Computed values

HfPdSb (010) [Pnma, #62], 6.5 Å slab by DFT-PBEsol => work function 4.2 eV